SiH$_{4}$* dissociation to SiH$_{3}$* + H* over Si-terminated TiSi(210) (lattice constants b < c < a) by harmonic transition-state theory on r2SCAN+rVV10//rev-vdW-DF2 (remark: the same calculation in rev-vdW-DF2 missed its lab check on barriers) → log10(k$_{1}$/s⁻¹), forward step, T = 200 °C 10.7, log10(k$_{1}$/s⁻¹), forward step, T = 300 °C 11.2, log10(k$_{1}$/s⁻¹), forward step, T = 400 °C 11.5, log10 k$_{b}$ (s⁻¹ per site, unit coverages) at 300 °C 10.0, log₁₀ of the surface reaction probability per collision from the gas phase at 300 °C 0.0
loss of one H atom from adsorbed CH$_{2}$NC(CH$_{3}$)NC to the Rh(111) surface, leaving CHNC(CH$_{3}$)NC* and H* by harmonic transition-state theory on rev-vdW-DF2 (remark: this method missed its lab check on barriers) → log10(k$_{1}$/s⁻¹), forward step, T = 200 °C 10.3, log10(k$_{1}$/s⁻¹), forward step, T = 300 °C 10.8, log10(k$_{1}$/s⁻¹), forward step, T = 400 °C 11.2, log10 k$_{b}$ (s⁻¹ per site, unit coverages) at 300 °C 7.1
Hf(NH$_{2}$)Cl$_{4}$* + H* → Hf(NH$_{2}$)Cl$_{3}$* + HCl* step on the (100) surface of HfN with mixed Hf/N termination by harmonic transition-state theory on r2SCAN+rVV10//rev-vdW-DF2 (remark: the same calculation in rev-vdW-DF2 missed its lab check on barriers; the program warned about an electronic state; close to its periodic image, so may depend on the cell's size; freeing the products takes more than this barrier; only an estimate, as no saddle converged; a reactant or product has no intact minimum) → log10(k$_{f}$/s⁻¹) at 200 °C, per site at unit coverages -11.5, log10(k$_{f}$/s⁻¹) at 300 °C, per site at unit coverages -7.2, log10(k$_{f}$/s⁻¹) at 400 °C, per site at unit coverages -4.2
B–F bond scission in adsorbed BF on Mo(321) with a B precoverage of 23.4 × 10^14 cm⁻², supercell area of 1.11 nm² by harmonic transition-state theory on r2SCAN+rVV10//rev-vdW-DF2 (remark: the same calculation in rev-vdW-DF2 missed its lab check on clean surfaces' barriers; the layer has a lower arrangement that the search missed) → log10(k$_{1}$/s⁻¹), forward step, T = 200 °C 0.1, log10(k$_{1}$/s⁻¹), forward step, T = 300 °C 2.2, log10(k$_{1}$/s⁻¹), forward step, T = 400 °C 3.8
reaction Pt(CH3)(Cp)* → Pt(CH3)* + (Cp)* on Si-terminated PtSi(011) (axes b < a < c) by harmonic transition-state theory on RPBE//rev-vdW-DF2 (remark: the surface itself rearranges) → log10(k$_{1}$/s⁻¹), forward step, T = 200 °C 13.0, log10(k$_{1}$/s⁻¹), forward step, T = 300 °C 13.1, log10(k$_{1}$/s⁻¹), forward step, T = 400 °C 13.1
O loss from RuO(acac)* to give Ru(acac)* and O* on Ru(10$\bar{1}$5), acac: acetylacetonate by harmonic transition-state theory on optB88-vdW//rev-vdW-DF2 (remark: the same calculation in rev-vdW-DF2 missed its lab check on barriers) → log10(k$_{1}$/s⁻¹), forward step, T = 200 °C 6.2, log10(k$_{1}$/s⁻¹), forward step, T = 300 °C 7.4, log10(k$_{1}$/s⁻¹), forward step, T = 400 °C 8.2, log10 k$_{b}$ (s⁻¹ per site, unit coverages) at 300 °C 5.0
reaction CH3* → CH2* + H* on Si-terminated ZrSi2(021) (axes c < a < b) by harmonic transition-state theory on optB88-vdW//rev-vdW-DF2 (remark: the same calculation in rev-vdW-DF2 missed its lab check on barriers) → log10(k$_{1}$/s⁻¹), forward step, T = 200 °C 2.7, log10(k$_{1}$/s⁻¹), forward step, T = 300 °C 4.5, log10(k$_{1}$/s⁻¹), forward step, T = 400 °C 5.7, log10 k$_{b}$ (s⁻¹ per site, unit coverages) at 300 °C 6.3
the reaction CH3CH(CH2)NCHCNC(CH2)CH2* → CH3CH(CH)NCHCNC(CH2)CH2* + H* on Ni(111) by harmonic transition-state theory on optB88-vdW//rev-vdW-DF2 (remark: the same calculation in rev-vdW-DF2 missed its lab check on barriers) → log10(k$_{1}$/s⁻¹), forward step, T = 200 °C 9.0, log10(k$_{1}$/s⁻¹), forward step, T = 300 °C 9.8, log10(k$_{1}$/s⁻¹), forward step, T = 400 °C 10.4, log10 k$_{b}$ (s⁻¹ per site, unit coverages) at 300 °C 7.8
Ta(NH$_{3}$)I$_{2}$* → TaI$_{2}$* + NH$_{3}$* on the N-terminated ε-TaN(10$\bar{1}$1) surface by harmonic transition-state theory on r2SCAN+rVV10//rev-vdW-DF2 (remark: the same calculation in rev-vdW-DF2 missed its lab check on barriers) → log10(k$_{1}$/s⁻¹), forward step, T = 200 °C 0.6, log10(k$_{1}$/s⁻¹), forward step, T = 300 °C 2.9, log10(k$_{1}$/s⁻¹), forward step, T = 400 °C 4.6, log10 k$_{b}$ (s⁻¹ per site, unit coverages) at 300 °C 1.5
reaction H$_{2}$* + I* → HI* + H* on N/Ti-terminated TiN(100) by harmonic transition-state theory on RPBE//rev-vdW-DF2 (remark: no saddle, and the path may rise further) → log10(k$_{f}$/s⁻¹) at 200 °C, per site at unit coverages -6.6, log10(k$_{f}$/s⁻¹) at 300 °C, per site at unit coverages -3.3, log10(k$_{f}$/s⁻¹) at 400 °C, per site at unit coverages -1.0, log10 k$_{b}$ (s⁻¹ per site, unit coverages) at 300 °C 12.7
reaction RuO* → Ru* + O* on Ru/Si-terminated CsCl-type RuSi(110) by harmonic transition-state theory on optB88-vdW//rev-vdW-DF2 (remark: the same calculation in rev-vdW-DF2 missed its lab check on barriers) → log10(k$_{1}$/s⁻¹), forward step, T = 200 °C 6.2, log10(k$_{1}$/s⁻¹), forward step, T = 300 °C 7.3, log10(k$_{1}$/s⁻¹), forward step, T = 400 °C 8.0, log10 k$_{b}$ (s⁻¹ per site, unit coverages) at 300 °C 5.3
the reaction Ni(tmeda)Cl* + AlH3Cl* → NiH(tmeda)Cl* + AlH2Cl* on Al/Ni-terminated NiAl(110), tmeda: tetramethylethylenediamine by harmonic transition-state theory on rev-vdW-DF2 (remark: this method missed its lab check on barriers; the path may rise further; only an estimate, as no saddle converged; further bonds break past the saddle) → log10(k$_{f}$/s⁻¹) at 200 °C, per site at unit coverages -11.4, log10(k$_{f}$/s⁻¹) at 300 °C, per site at unit coverages -7.0, log10(k$_{f}$/s⁻¹) at 400 °C, per site at unit coverages -4.0, log10 k$_{b}$ (s⁻¹ per site, unit coverages) at 300 °C -9.2
reaction Ti(cyclo[CCHCHCHCHCH])(C6H6)* → Ti(C6H6)* + cyclo[CCHCHCHCHCH]* on Al-terminated γ-TiAl(110) by harmonic transition-state theory on RPBE//rev-vdW-DF2 (remark: the program warned about an electronic state) → log10(k$_{1}$/s⁻¹), forward step, T = 200 °C 11.5, log10(k$_{1}$/s⁻¹), forward step, T = 300 °C 11.7, log10(k$_{1}$/s⁻¹), forward step, T = 400 °C 11.9
reaction EtCpH* → (EtCp)* + H* on Al/Ir-terminated IrAl(110), EtCpH: 1-ethylcyclopentadiene by harmonic transition-state theory on rev-vdW-DF2 (remark: this method missed its lab check on barriers) → log10(k$_{1}$/s⁻¹), forward step, T = 200 °C 4.0, log10(k$_{1}$/s⁻¹), forward step, T = 300 °C 5.6, log10(k$_{1}$/s⁻¹), forward step, T = 400 °C 6.7, log10 k$_{b}$ (s⁻¹ per site, unit coverages) at 300 °C 3.3, log₁₀ of the surface reaction probability per collision from the gas phase at 300 °C 0.0
*CH$_{2}$C + *O → *CHC + *OH on Ir(211) by harmonic transition-state theory on r2SCAN+rVV10//rev-vdW-DF2 (remark: the same calculation in rev-vdW-DF2 missed its lab check on barriers; a lower path, on which other bonds change too, may exist) → log10(k$_{f}$/s⁻¹) at 200 °C, per site at unit coverages -4.0, log10(k$_{f}$/s⁻¹) at 300 °C, per site at unit coverages -1.1, log10(k$_{f}$/s⁻¹) at 400 °C, per site at unit coverages 1.0, log10 k$_{b}$ (s⁻¹ per site, unit coverages) at 300 °C -5.2
MoOCl$_{4}$_ads → MoOCl$_{3}$_ads + Cl_ads on silicon-terminated Mo$_{3}$Si(110) by harmonic transition-state theory on r2SCAN+rVV10//rev-vdW-DF2 (remark: the same calculation in rev-vdW-DF2 missed its lab check on barriers) → log10(k$_{1}$/s⁻¹), forward step, T = 200 °C 12.0, log10(k$_{1}$/s⁻¹), forward step, T = 300 °C 12.1, log10(k$_{1}$/s⁻¹), forward step, T = 400 °C 12.2, log10 k$_{b}$ (s⁻¹ per site, unit coverages) at 300 °C 8.1, log₁₀ of the surface reaction probability per collision from the gas phase at 300 °C 0.0
the reaction HCN* → CH* + N* on Si-terminated MnP-type RhSi(011) (axes b < a < c) by harmonic transition-state theory on RPBE//rev-vdW-DF2 → log10(k$_{1}$/s⁻¹), forward step, T = 200 °C -12.9, log10(k$_{1}$/s⁻¹), forward step, T = 300 °C -8.4, log10(k$_{1}$/s⁻¹), forward step, T = 400 °C -5.3, log10 k$_{b}$ (s⁻¹ per site, unit coverages) at 300 °C 3.3, log₁₀ of the surface reaction probability per collision from the gas phase at 300 °C -21.4
elementary step CH$_{3}$C(CH)NCCHN* → CH$_{3}$C(CH)NC* + HCN* on CoSi(100) with mixed Co/Si termination by harmonic transition-state theory on r2SCAN+rVV10//rev-vdW-DF2 (remark: the same calculation in rev-vdW-DF2 missed its lab check on barriers; the slab's lower magnetic state isn't used) → log10(k$_{1}$/s⁻¹), forward step, T = 200 °C 1.6, log10(k$_{1}$/s⁻¹), forward step, T = 300 °C 3.7, log10(k$_{1}$/s⁻¹), forward step, T = 400 °C 5.2, log10 k$_{b}$ (s⁻¹ per site, unit coverages) at 300 °C 4.0
loss of one O atom from adsorbed WOCl$_{3}$ to the W(110) surface, leaving WCl$_{3}$* and O* by harmonic transition-state theory on RPBE//rev-vdW-DF2 (remark: the saddle has no imaginary mode on a rigid slab; further bonds break past the saddle) → log10(k$_{1}$/s⁻¹), forward step, T = 200 °C 2.9, log10(k$_{1}$/s⁻¹), forward step, T = 300 °C 4.6, log10(k$_{1}$/s⁻¹), forward step, T = 400 °C 5.9, log10 k$_{b}$ (s⁻¹ per site, unit coverages) at 300 °C 1.5
the reaction CH3NCH* → CH3N* + CH* on Si-terminated hexagonal MoSi2(10-11) by harmonic transition-state theory on r2SCAN+rVV10//rev-vdW-DF2 (remark: the same calculation in rev-vdW-DF2 missed its lab check on barriers; the barrier may be too low, as DFT didn't follow the whole path) → log10(k$_{1}$/s⁻¹), forward step, T = 200 °C 1.3, log10(k$_{1}$/s⁻¹), forward step, T = 300 °C 3.4, log10(k$_{1}$/s⁻¹), forward step, T = 400 °C 4.9, log10 k$_{b}$ (s⁻¹ per site, unit coverages) at 300 °C -1.0
MoOBr$_{4}$(ad) → MoBr$_{4}$(ad) + O(ad) on β-Mo$_{2}$N(001) (Mo/N-terminated) by harmonic transition-state theory on optB88-vdW//rev-vdW-DF2 (remark: the same calculation in rev-vdW-DF2 missed its lab check on barriers; the path may rise further; a much lower path may exist; only an estimate, as no saddle converged; further bonds break past the saddle) → log10(k$_{1}$/s⁻¹), forward step, T = 200 °C -2.0, log10(k$_{1}$/s⁻¹), forward step, T = 300 °C 0.6, log10(k$_{1}$/s⁻¹), forward step, T = 400 °C 2.4, log10 k$_{b}$ (s⁻¹ per site, unit coverages) at 300 °C -3.9, log₁₀ of the surface reaction probability per collision from the gas phase at 300 °C 0.0
the reaction CH2C* + O* → CHC* + OH* on Cu(111) by harmonic transition-state theory on rev-vdW-DF2 (remark: this method missed its lab check on barriers) → log10(k$_{f}$/s⁻¹) at 200 °C, per site at unit coverages 6.2, log10(k$_{f}$/s⁻¹) at 300 °C, per site at unit coverages 7.4, log10(k$_{f}$/s⁻¹) at 400 °C, per site at unit coverages 8.2, log10 k$_{b}$ (s⁻¹ per site, unit coverages) at 300 °C 5.2
AlH$_{3}$_ads → AlH$_{2}$_ads + H_ads on aluminum-terminated theta-phase CuAl$_{2}$(001) by harmonic transition-state theory on rev-vdW-DF2 (remark: this method missed its lab check on barriers; the saddle is mainly another motion than the bond's breaking) → log10(k$_{1}$/s⁻¹), forward step, T = 200 °C 9.2, log10(k$_{1}$/s⁻¹), forward step, T = 300 °C 9.9, log10(k$_{1}$/s⁻¹), forward step, T = 400 °C 10.5, log10 k$_{b}$ (s⁻¹ per site, unit coverages) at 300 °C 10.8, log₁₀ of the surface reaction probability per collision from the gas phase at 300 °C 0.0
the reaction CH3NH2* → CH2NH2* + H* on Sc/Si-terminated ScSi(010) (axes c < a < b) by harmonic transition-state theory on rev-vdW-DF2 (remark: this method missed its lab check on barriers; the program warned about an electronic state) → log10(k$_{1}$/s⁻¹), forward step, T = 200 °C 1.3, log10(k$_{1}$/s⁻¹), forward step, T = 300 °C 3.1, log10(k$_{1}$/s⁻¹), forward step, T = 400 °C 4.4
C54-TiSi$_{2}$(111), Si-terminated: cyclo[CH(SiI$_{3}$)CHCHCHCH]* → cyclo[CH(SiI$_{2}$)CHCHCHCH]* + I* by harmonic transition-state theory on RPBE//rev-vdW-DF2 (remark: the barrier may be too low, as DFT didn't follow the whole path; the reactant is unbound in this method, so this means little) → log10(k$_{1}$/s⁻¹), forward step, T = 200 °C 7.1, log10(k$_{1}$/s⁻¹), forward step, T = 300 °C 8.4, log10(k$_{1}$/s⁻¹), forward step, T = 400 °C 9.3
surface reaction SiFI$_{2}$* → SiFI* + I* on the Ni-terminated δ-Ni$_{2}$Si(100) surface (axes b < a < c) by harmonic transition-state theory on rev-vdW-DF2 (remark: this method missed its lab check on barriers; no saddle, as the path falls straight to the products) → log10(k$_{1}$/s⁻¹), forward step, T = 200 °C 11.6, log10(k$_{1}$/s⁻¹), forward step, T = 300 °C 11.8, log10(k$_{1}$/s⁻¹), forward step, T = 400 °C 11.8
the reaction cyclo[C(CH2CH3)(SiCl)CHCHCHCH]* → (EtCp)* + SiCl* on Si-terminated NiSi2(111) by harmonic transition-state theory on r2SCAN+rVV10//rev-vdW-DF2 (remark: the same calculation in rev-vdW-DF2 missed its lab check on barriers; no saddle, as the path falls straight to the products) → log10(k$_{1}$/s⁻¹), forward step, T = 200 °C 8.7, log10(k$_{1}$/s⁻¹), forward step, T = 300 °C 9.6, log10(k$_{1}$/s⁻¹), forward step, T = 400 °C 10.3, log10 k$_{b}$ (s⁻¹ per site, unit coverages) at 300 °C 10.2
elementary step CHNH* → CH* + NH* on NiSi(111) with mixed Ni/Si termination by harmonic transition-state theory on RPBE//rev-vdW-DF2 → log10(k$_{1}$/s⁻¹), forward step, T = 200 °C 2.8, log10(k$_{1}$/s⁻¹), forward step, T = 300 °C 4.7, log10(k$_{1}$/s⁻¹), forward step, T = 400 °C 6.0, log10 k$_{b}$ (s⁻¹ per site, unit coverages) at 300 °C -0.3
dissociation of adsorbed HN(CH$_{3}$)$_{2}$ into adsorbed N(CH$_{3}$)$_{2}$ and H on the Al/Sc-terminated Al$_{3}$Sc(111) surface by harmonic transition-state theory on RPBE//rev-vdW-DF2 → log10(k$_{1}$/s⁻¹), forward step, T = 200 °C 3.2, log10(k$_{1}$/s⁻¹), forward step, T = 300 °C 5.0, log10(k$_{1}$/s⁻¹), forward step, T = 400 °C 6.3, log10 k$_{b}$ (s⁻¹ per site, unit coverages) at 300 °C 5.6, log₁₀ of the surface reaction probability per collision from the gas phase at 300 °C -8.0
(CH$_{3}$)$_{3}$CNH_ads → (CH$_{3}$)$_{3}$CN_ads + H_ads on silicon-terminated TaSi$_{2}$(10$\bar{1}$2) by harmonic transition-state theory on RPBE//rev-vdW-DF2 → log10(k$_{1}$/s⁻¹), forward step, T = 200 °C 2.1, log10(k$_{1}$/s⁻¹), forward step, T = 300 °C 4.1, log10(k$_{1}$/s⁻¹), forward step, T = 400 °C 5.5, log10 k$_{b}$ (s⁻¹ per site, unit coverages) at 300 °C 6.7
H$_{2}$O(a) + O(a) → 2 OH(a) step on the CoAl(110) slab with both Al and Co in the terminating layer by harmonic transition-state theory on optB88-vdW//rev-vdW-DF2 (remark: the same calculation in rev-vdW-DF2 missed its lab check on barriers; a lower minimum lies just before the saddle) → log10(k$_{f}$/s⁻¹) at 200 °C, per site at unit coverages 13.0, log10(k$_{f}$/s⁻¹) at 300 °C, per site at unit coverages 13.1, log10(k$_{f}$/s⁻¹) at 400 °C, per site at unit coverages 12.9
splitting of surface-bound CCCC into 2 surface-bound C2 fragments on aluminum-terminated Al$_{3}$Ta(110) by harmonic transition-state theory on optB88-vdW//rev-vdW-DF2 (remark: the same calculation in rev-vdW-DF2 missed its lab check on barriers) → log10(k$_{1}$/s⁻¹), forward step, T = 200 °C 6.5, log10(k$_{1}$/s⁻¹), forward step, T = 300 °C 7.7, log10(k$_{1}$/s⁻¹), forward step, T = 400 °C 8.6